Simulation summary

According to transition-state theory with Eckart tunneling on ωB97M-V//ωB97X-D3(BJ), gas-phase ligand exchange between In(CH₃)₃ and SnCl₄ to form In(CH₃)₂Cl and Sn(CH₃)Cl₃ (remark: not checked against measurements) has a log10 of the high-pressure-limit rate constant (cm³ molecule⁻¹ s⁻¹) at 100 °C of -17.0, a log10 of the high-pressure-limit rate constant (cm³ molecule⁻¹ s⁻¹) at 200 °C of -16.7, a log10 of the high-pressure-limit rate constant (cm³ molecule⁻¹ s⁻¹) at 300 °C of -16.4 and a log10 of the high-pressure-limit rate constant (cm³ molecule⁻¹ s⁻¹) at 400 °C of -16.2.
At the HSE06 (partly with r2SCAN force constants) + T-matrix and Boltzmann transport level, Ir_Ga in zincblende GaAs [F4̄3m] (net charge +1, 1 unpaired e⁻, 1E20 defects/cc, free-carrier scattering omitted) (remark: the same calculation in r2SCAN missed its lab check on dopants that give free carriers; the defect's scattering is probably a little low; leaves out scattering by the defect's spin or reorientation; rough, as its electronic state depends on the k-points) shows a lattice thermal conductivity at 300 K with a boundary scattering length of 20 nm of 5.15 W/(m K), a lattice thermal conductivity at 300 K with a boundary scattering length of 100 nm of 8.79 W/(m K) and a lattice thermal conductivity at 300 K with a boundary scattering length of 1000 nm of 11.7 W/(m K).
At the RPBE level, migration of Re atoms through the bulk molybdenum lattice (remark: the same calculation in r2SCAN missed its lab check) shows an overall diffusion activation energy (migration plus any defect formation) of 4.05 eV.
At the BEEF-vdW on rev-vdW-DF2 geometries level, an ordered monolayer of the phosphonic acid C6H7O3P (R-PO(OH)2 → RPO3H* + ½ H2, R = phenyl) on pristine (111) facet of Ni (remark: not checked against measurements; a small difference, which magnifies errors) shows an energy change per molecule added on taking the packing density from 3.21 to 3.85 per nm² (negative if energy is released) of -2.1 eV and an energy change per molecule added on taking the packing density from 3.85 to 4.81 per nm² (negative if energy is released) of 0.3 eV.
At the r2SCAN level, the Mn_Ga–Hᵢ center in hexagonal GaN (ground-state structure at each charge state q) (remark: not checked against measurements) shows a (+1/0) defect level above the top of the valence band of 0.95 eV, a pressure derivative of the (+1/0) level position above the valence-band maximum of 9 meV/GPa and a pressure coefficient of EC − ε(+1/0) of 27 meV/GPa.
At the r2SCAN level, an In atom (bonded to 6 O; 3.40 Å from the defect) at interstitial H (charge -1; as a hydroxyl; nearest metals Ga at 2.5 Å, Zn at 2.7 Å, Ga at 2.8 Å, Zn at 2.9 Å and In at 2.9 Å) in a-InGaZnO (In:Ga:Zn = 1:3:6) (remark: such values missed their lab check, which had only other elements; a learned potential made the glass; metals trap two of the electrons, and in HSE06 such forms are almost never as stable as charge +1; includes a lasting rearrangement of the glass; the sign means little, as η is near 1) shows a ¹¹⁵In NMR quadrupolar coupling parameter C_Q of 86 MHz and an EFG asymmetry parameter η of 0.98.
At the rev-vdW-DF2 level, Al(C₂H₅)₂(2,4-pentanedionato) on the Al-terminated (101̄1) facet of Ni₂Al₃ (acac: acetylacetonate) (remark: this method missed its lab check on binding energies) shows a G_ads (harmonic), 10 Pa, 200 °C of -1.21 eV, a G_ads (harmonic), 10 Pa, 300 °C of -0.87 eV and a G_ads (harmonic), 10 Pa, 400 °C of -0.55 eV.
According to optB88-vdW//rev-vdW-DF2, the reaction Rh(acac)(cod)* + O* → Rh(cyclo[CCH2CH2CHCHCH2CH2CH])(acac)* + OH* on Rh(211) (acac: acetylacetonate, cod: 1,5-cyclooctadiene) (remark: the same calculation in rev-vdW-DF2 missed its lab check) has an ETS − EIS, with the reactants adsorbed separately as the initial state of 1.27 eV.
According to r2SCAN+rVV10 + harmonic transition-state theory on rescaled r2SCAN geometries and vibrations, Br migration by the interstitial mechanism in RhSi [Pnma] (at rest Br takes a site of Si and pushes that atom out, in the slowest direction, along [100]) (remark: not checked against measurements; the lowest interstitial has a host atom off its site, which may take a high barrier to reach; the small cell strains the interstitial, raising its energy; the small cell strains the saddle, raising its energy; a lower path may have been missed; most of the impurity would be trapped at vacancies, so a measured diffusivity would be lower) has a log10 diffusivity (m²/s, T = 100 °C) of -39.8, a log10 diffusivity (m²/s, T = 400 °C) of -25.1, a log10 diffusivity (m²/s, T = 800 °C) of -18.4, a diffusion Ea (local Arrhenius slope, 400 °C) of 2.43 eV and a log₁₀ of the diffusivity prefactor in m²/s at 400 °C of -7.0.
According to r2SCAN on r2SCAN+rVV10 geometries, a surface O atom (bonded to 2 Zr, and to Al of the adsorbate; 0.1 Å below the adsorbate-free surface's top heavy atom) beside the adsorbed product of the step O-H* + AlEt3 → O-AlEt2* + C2H6 on hydroxylated monoclinic ZrO₂ (001) facet with 7.5 μ-OH groups per nm² (adsorbed at a surface density of 0.93 × 10¹⁴ per cm²) (remark: the product may have lower forms) has a ground-state partial charge on O from Bader analysis of -1.43 e and a final-state Bader charge of O, including the core-hole charge of -0.86 e.
According to TASK on r2SCAN geometries, Al-site-doped AlAs (F-43m) with 3.4×10²⁰ Be atoms per cm³ (1.56% of that sublattice) (neutral dopants on a regular lattice, r2SCAN cell of the dopant-free crystal, SOC off) (remark: not checked against measurements) has a height of the valence-band maximum (VBM) above the Fermi energy of 0.090 eV and a CBM position above EF of 2.517 eV.
At the PBE0-D4//rev-vdW-DF2 level, solid Hf(C17H29)(C7H7) (C17H29 has SMILES CC(C)(C)c1cc(C(C)(C)C)[c-](C(C)(C)C)c1, C7H7 has SMILES C1=CC=C[CH-]C=C1) (hypothetical molecular crystal built by substitution into the Zr analogue's structure, P21/c, 4 f.u. per primitive cell) (remark: the same calculation in rev-vdW-DF2 missed its lab check on differences between like compounds) shows a static sublimation energy without vibrational contributions of 104.7 kJ/mol, a sublimation enthalpy at 298 K, estimated as the static lattice energy magnitude minus 2RT of 99.7 kJ/mol and a D4 dispersion correction to the static sublimation energy of 128.1 kJ/mol.